Computed values

orthorhombic ZnSn3O4 (Pmm2, #25) by rVV10 (remark: without LO-TO splitting) => top zone-centre optical mode 509 cm-1